{"compound": "an extra Ta atom in amorphous Ti42Si8N50", "system": "relaxed from the largest voids, mean over sites", "method": "r²SCAN", "remark": "not checked against measurements; a learned potential made the glass", "solution energy (against bulk Ta) [eV]": -0.18}
{"compound": "amorphous MgSiO3 with one added Ru atom", "system": "charge state +1, EF at midgap, averaged over the lowest-energy site of each cell", "method": "PBEsol on r2SCAN geometries", "remark": "not checked against measurements; a learned potential made the glass; the glass settled further in some cells", "solution energy (against bulk Ru) [eV]": 4.67, "solution energy (against a free Ru atom) [eV]": -3.10}
{"compound": "cubic Ag", "space_group": "#225", "system": "O interstitial (O_i), most favorable position, O 6-fold coordinated by Ag, with respect to O in gaseous O2", "method": "r2SCAN+rVV10 on rescaled r2SCAN geometries", "remark": "the same calculation in r2SCAN missed its lab check on heats of solution", "solution energy (without zero-point energy) [eV]": 0.01, "solution energy (with zero-point energy from r2SCAN) [eV]": 0.02}
{"compound": "hexagonal WC", "space_group": "#187", "system": "Na-on-W substitution (NaW), rich limits from the elemental reference phases or the onset of spontaneous vacancy formation, neglecting secondary compound phases", "method": "optB86b-vdW on r2SCAN geometries", "remark": "not checked against measurements; may not be converged with the cell's size", "solution energy (W-rich, Na from bulk Na) [eV]": 6.39, "solution energy (C-rich, Na from bulk Na) [eV]": 5.90}
{"compound": "an extra Ge atom in amorphous Ta4N5", "system": "relaxed from the largest voids, mean over sites", "method": "RPBE on r2SCAN geometries", "remark": "not checked against measurements; a learned potential made the glass; the glass settled further at some sites", "solution energy (against bulk Ge) [eV]": 1.20}
{"compound": "ScAl", "space_group": "Pm-3m", "system": "Cl trapped at a vacancy of Sc, Cl next to 1 Al and 4 Sc, one Al atom moved from its own site to a site of Sc, including the vacancy's formation, Cl taken from Cl2 gas, removed Sc referred to the pure element", "method": "RPBE on rescaled r2SCAN geometries", "remark": "not checked against measurements", "solution energy (without zero-point energy) [eV]": 1.24, "solution energy (with zero-point energy from r2SCAN) [eV]": 1.27}
{"compound": "InGaZnO4 in non-crystalline form", "system": "one H2 molecule, energetically preferred site in one glass model, centered 2.04 Å from the nearest atom of the unperturbed network, closest approach H–O at 1.99 Å", "method": "r2SCAN+rVV10", "remark": "not checked against measurements; a learned potential made the glass; bonds of the glass change; for the intact gas, which may also react with the glass", "solution energy (from the free gas, negative if bound) [eV]": 0.23, "zero-point correction to the solution energy [eV]": 0.17}
{"compound": "amorphous InGaZnO4 with one added Pb atom", "system": "charge state +4, EF at midgap, averaged over the lowest-energy site of each cell", "method": "DD-PBE0 on r2SCAN geometries", "remark": "not checked against measurements; a learned potential made the glass", "solution energy (against a free Pb atom) [eV]": -3.93}
{"compound": "orthorhombic NiSi", "space_group": "#62", "system": "P bound to the Si vacancy, P coordination: 6 Ni + 2 Si, incl. E_f of the Si vacancy, μ_P from P2(g), μ_Si from elemental Si", "method": "r²SCAN", "remark": "not checked against measurements", "solution energy (without zero-point energy) [eV]": -0.80, "solution energy (with zero-point energy) [eV]": -0.77}
{"compound": "Si3N4 in non-crystalline form", "system": "one Ar atom, energetically preferred site in one glass model, centered 2.36 Å from the nearest atom of the unperturbed network, closest approach Ar–N at 2.57 Å", "method": "PBE0-D3(BJ) on r2SCAN+rVV10 geometries", "remark": "not checked against measurements; a learned potential made the glass", "solution energy (from the free gas, negative if bound) [eV]": 1.31}
{"compound": "hydrogenated amorphous silicon carbonitride (SiCN:H) with 39% H (modelled as Si36N22C28H54)", "system": "one CO molecule, at one cell's lowest site, centred 2.4 Å from the nearest atom of the undisturbed glass, closest contact C to H 2.45 Å", "method": "r2SCAN on r2SCAN+rVV10 geometries", "remark": "not checked against measurements; the glass is a bond-switching model; for the intact gas, which may also react with the glass", "solution energy (from the free gas, negative if bound) [eV]": 0.07}
{"compound": "CuAl2", "space_group": "I4/mcm", "system": "Au on Al's site, rich limits set by the pure elements or spontaneous vacancies, ignoring other compounds", "method": "r²SCAN", "remark": "not checked against measurements", "solution energy (Cu-rich, Au from bulk Au) [eV]": -0.10, "solution energy (Al-rich, Au from bulk Au) [eV]": 0.14}
{"compound": "hexagonal Ru", "space_group": "#194", "system": "vacancy-trapped nitrogen, vacancy creation plus N insertion beside 3 Ru, NH3 dissociating to supply N and give off H2", "method": "RPBE on rescaled r2SCAN geometries", "remark": "not checked against measurements", "solution energy (without zero-point energy) [eV]": 4.39, "solution energy (with zero-point energy from r2SCAN) [eV]": 3.98}
{"compound": "amorphous SiO2 with one added Ga atom", "system": "charge state +3, EF at midgap, averaged over the lowest-energy site of each cell", "method": "DD-PBE0 on r2SCAN geometries", "remark": "not checked against measurements; a learned potential made the glass", "solution energy (against a free Ga atom) [eV]": 1.97}
{"compound": "Si22C22O33H66 model of organosilicate glass (SiCOH) with a methyl-to-silicon ratio of 1", "system": "one HCl molecule, energetically preferred site in one glass model, centered 2.7 Å from the nearest atom of the unperturbed network, closest approach H–O at 1.80 Å", "method": "PBE0-D3(BJ) on r2SCAN+rVV10 geometries", "remark": "not checked against measurements; the glass is a bond-switching model", "solution energy (from the free gas, negative if bound) [eV]": -0.48}
{"compound": "Ta2N", "space_group": "P-31m", "system": "interstitial Cu", "method": "RPBE on r2SCAN geometries", "remark": "not checked against measurements", "solution energy (against bulk Cu) [eV]": 4.39}
{"compound": "cubic ScAl3", "space_group": "#221", "system": "Fe-on-Sc substitution (FeSc), rich limits from the elemental reference phases or the onset of spontaneous vacancy formation, neglecting secondary compound phases", "method": "PBEsol on r2SCAN geometries", "remark": "not checked against measurements", "solution energy (Al-rich, Fe from bulk Fe) [eV]": 0.57, "solution energy (Sc-rich, Fe from bulk Fe) [eV]": 2.47}
{"compound": "Al2O3 in non-crystalline form", "system": "one Ne atom, energetically preferred site in one glass model, centered 2.34 Å from the nearest atom of the unperturbed network, closest approach Ne–Al at 2.38 Å", "method": "rev-vdW-DF2 on r2SCAN+rVV10 geometries", "remark": "not checked against measurements; a learned potential made the glass", "solution energy (from the free gas, negative if bound) [eV]": 0.60}
{"compound": "Si36F8O68 model of FSG (SiOF) containing 7 atom % F", "system": "one N2 molecule, energetically preferred site in one glass model, centered 3.18 Å from the nearest atom of the unperturbed network, closest approach N–O at 3.00 Å", "method": "r2SCAN on r2SCAN+rVV10 geometries", "remark": "not checked against measurements; the glass is a bond-switching model", "solution energy (from the free gas, negative if bound) [eV]": -0.08}
{"compound": "amorphous SiO2 with one OH group per six Si atoms (Si36O75H6 model)", "system": "one Xe atom, energetically preferred site in one glass model, centered 2.97 Å from the nearest atom of the unperturbed network, closest approach Xe–O at 3.22 Å", "method": "rev-vdW-DF2 on r2SCAN+rVV10 geometries", "remark": "not checked against measurements; the glass is a bond-switching model", "solution energy (from the free gas, negative if bound) [eV]": 0.00}
{"compound": "trigonal W2C", "space_group": "#162", "system": "Co interstitial (Co_i)", "method": "r²SCAN", "remark": "not checked against measurements", "solution energy (against bulk Co) [eV]": 2.71}
{"compound": "an extra Ga atom in amorphous silicon oxycarbide with 9% C and no H", "system": "charge +2, Fermi level at mid-gap, mean over cells' lowest sites", "method": "PBEsol on r2SCAN geometries", "remark": "not checked against measurements; the glass is a bond-switching model; charge or spin leaves the guest in some cells", "solution energy (against bulk Ga) [eV]": 3.31, "solution energy (against a free Ga atom) [eV]": 0.24}
{"compound": "borophosphosilicate glass with three B and two P to 14 Si (modelled as Si28B6P4O75)", "system": "one Ne atom, at one cell's lowest site, centred 3.09 Å from the nearest atom of the undisturbed glass, closest contact Ne to O 3.09 Å", "method": "r2SCAN on r2SCAN+rVV10 geometries", "remark": "not checked against measurements; the glass is a bond-switching model", "solution energy (from the free gas, negative if bound) [eV]": -0.06}
{"compound": "amorphous SiC:H with a hydrogen content of 42 at.% (simulation cell Si40C44H60)", "system": "one CO2 molecule, energetically preferred site in one glass model, centered 2.15 Å from the nearest atom of the unperturbed network, closest approach O–H at 2.11 Å", "method": "PBE0-D3(BJ) on r2SCAN+rVV10 geometries", "remark": "not checked against measurements; the glass is a bond-switching model; for the intact gas, which may also react with the glass", "solution energy (from the free gas, negative if bound) [eV]": 0.13}
{"compound": "amorphous SiOCN with 11 at.% H (Si40O40N18C10H14 model)", "system": "one NH3 molecule, energetically preferred site in one glass model, centered 2.33 Å from the nearest atom of the unperturbed network, closest approach N–Si at 2.01 Å", "method": "r2SCAN on r2SCAN+rVV10 geometries", "remark": "not checked against measurements; the glass is a bond-switching model", "solution energy (from the free gas, negative if bound) [eV]": -0.63}
{"compound": "an extra Ru atom in phosphosilicate glass with one P to eight Si", "system": "charge -1, Fermi level at mid-gap, mean over cells' lowest sites", "method": "DD-PBE0 on r2SCAN geometries", "remark": "not checked against measurements; the glass is a bond-switching model; this method may prefer other sites", "solution energy (against a free Ru atom) [eV]": 1.36}
{"compound": "hexagonal VN", "space_group": "#187", "system": "Co-on-vanadium substitution (Co_V), rich limits from the elemental reference phases or the onset of spontaneous vacancy formation, neglecting secondary compound phases", "method": "PBEsol on r2SCAN geometries", "remark": "not checked against measurements", "solution energy (V-rich, Co from bulk Co) [eV]": 3.48, "solution energy (N-rich, Co from bulk Co) [eV]": 0.72}
{"compound": "one Ru interstitial in porous carbon-doped oxide (SiCOH) with a methyl-to-Si ratio of 2/3", "system": "charge state -1, EF at midgap, averaged over the lowest-energy site of each cell", "method": "r²SCAN", "remark": "not checked against measurements; the glass is a bond-switching model", "solution energy (against bulk Ru) [eV]": 5.94, "solution energy (against a free Ru atom) [eV]": -0.33}
{"compound": "compacted amorphous SiO2", "system": "one NH3 molecule, energetically preferred site in one glass model, centered 2.89 Å from the nearest atom of the unperturbed network, closest approach H–O at 2.24 Å", "method": "r2SCAN on r2SCAN+rVV10 geometries", "remark": "not checked against measurements; the glass is a bond-switching model", "solution energy (from the free gas, negative if bound) [eV]": -0.34}
{"compound": "hexagonal AlTi2C", "space_group": "#194", "system": "O bound to the Ti vacancy, O coordinated by 3 Ti, one Al displaced from its lattice site onto the Ti sublattice, vacancy formation energy included, referenced to O2 gas and elemental Ti", "method": "PBEsol on rescaled r2SCAN geometries", "remark": "not checked against measurements", "solution energy (without zero-point energy) [eV]": 0.00, "solution energy (with zero-point energy from r2SCAN) [eV]": 0.02}
{"compound": "Si4O5N2 in non-crystalline form", "system": "one CH4 molecule, energetically preferred site in one glass model, centered 2.53 Å from the nearest atom of the unperturbed network, closest approach H–O at 2.20 Å", "method": "r2SCAN on r2SCAN+rVV10 geometries", "remark": "not checked against measurements; a learned potential made the glass", "solution energy (from the free gas, negative if bound) [eV]": 0.32}
{"compound": "interstitial Cu in a-SiOₓ with stoichiometry parameter x = 1.5", "system": "charge state -1, EF at midgap, averaged over the lowest-energy site of each cell", "method": "DD-PBE0 on r2SCAN geometries", "remark": "not checked against measurements; the glass is a bond-switching model; the glass settled further in some cells", "solution energy (against a free Cu atom) [eV]": 0.22}